| crystal | space group | system | method | result |
|---|---|---|---|---|
| orthorhombic ordered BeCdSe0.5Te1.5 | Amm2 | - | GGA-PBEsol | lowest optical-branch frequency at the BZ center (negative for an imaginary mode) 35.55 cm^-1 |
| rhombohedral YNi2Ge | R-3m | - | HSE | lowest optical-branch frequency at the BZ center (negative for an imaginary mode) 106.7 cm^-1 |
| trigonal Sn2SiC | P3m1 | - | r²SCAN | lowest optical-branch frequency at the BZ center (negative for an imaginary mode) 60.56 cm^-1 |
| monoclinic Sr2P2O2S3 | C2/m | - | GGA-PBEsol | lowest optical-branch frequency at the BZ center (negative for an imaginary mode) -238.8 cm^-1 |
| tetragonal B2PAs | P-4m2 | - | r²SCAN | lowest optical-branch frequency at the BZ center (negative for an imaginary mode) 261.0 cm^-1; mean κ_lat (T = 300 K) 408.1 W/(m·K); in-plane (⊥ c) lattice thermal conductivity at room temperature 438.2 W/(m·K); c-axis lattice thermal conductivity at room temperature 347.8 W/(m·K); Tr(κL)/3 at room temperature with zero isotopic mass variance 435.8 W/(m·K) |
| tetragonal TaNbCu3Al3 | P4mm | under biaxial strain of +3% in the (001) plane, other dimensions fixed | GGA-PBEsol | lowest optical-branch frequency at the BZ center (negative for an imaginary mode) 104.7 cm^-1 |
| MgIrPtZn | F-43m | - | MACE-MPA-0 (machine-learned potential) | lowest optical-branch frequency at the BZ center (negative for an imaginary mode) 127.4 cm^-1 |
| Pd2CuSn | I4/mmm | -3% biaxial strain in the (010) plane | MACE-MPA-0 (machine-learned potential) | lowest optical-branch frequency at the BZ center (negative for an imaginary mode) 102.2 cm^-1 |
| Ba2As2O7 | Imma | - | r²SCAN | lowest optical-branch frequency at the BZ center (negative for an imaginary mode) -169.6 cm^-1 |
| tetragonal AgCuAsO4 | I-4 | under +4.5% shear between [100] and [001] | GGA-PBEsol | lowest optical-branch frequency at the BZ center (negative for an imaginary mode) 71.58 cm^-1 |
| CsSrI3 | Cmcm | - | HSE | lowest optical-branch frequency at the BZ center (negative for an imaginary mode) 24.17 cm^-1 |
| orthorhombic WIrO4 | Cmmm | - | GGA-PBEsol | lowest optical-branch frequency at the BZ center (negative for an imaginary mode) 111.1 cm^-1 |
| tetragonal K2HfCl4Br2 | I4/m | - | GGA-PBEsol | lowest optical-branch frequency at the BZ center (negative for an imaginary mode) 30.42 cm^-1; ⟨ε∞⟩ 3.115; directionally averaged long-wavelength refractive index 1.765; extraordinary minus ordinary refractive index 0.048 |
| cubic Pd3Zn | Pm-3m | (001)-plane biaxial strain: +1.5% | PET-OMAD-S (machine-learned potential) | lowest optical-branch frequency at the BZ center (negative for an imaginary mode) 126.4 cm^-1 |
| tetragonal CaCuTeF | P4/nmm | (001)-plane biaxial strain: -1.5% | GGA-PBEsol | lowest optical-branch frequency at the BZ center (negative for an imaginary mode) 53.25 cm^-1 |
| Cs2KMoBrF5 | I4mm | +3% biaxial strain in the (001) plane | HSE | lowest optical-branch frequency at the BZ center (negative for an imaginary mode) 43.52 cm^-1 |